Simulation summary

crystal; symmetry; method; result
Rb₃Sc(AsO₄)₂; P-3m1, #164; r2SCAN meta-GGA; "nearest-neighbour As–O distance 1.65 Å; nearest-neighbour Sc–O distance 2.10 Å; nearest-neighbour Rb–O distance 2.70 Å"
Cs2RbMn3Cl9; R-3m; r²SCAN+U+rVV10; "nearest-neighbour Mn–Cl distance 2.50 Å; nearest-neighbour Cs–Cl distance 3.59 Å; nearest-neighbour Rb–Cl distance 3.59 Å"
Mn₂AlSi; I4/mmm, #139; r2SCAN meta-GGA; "nearest-neighbour Mn–Al distance 2.61 Å; nearest-neighbour Mn–Si distance 2.61 Å"
Mg5Rh6Te; Cmmm; r2SCAN meta-GGA; "nearest-neighbour Rh–Te distance 2.64 Å; nearest-neighbour Mg–Rh distance 2.65 Å"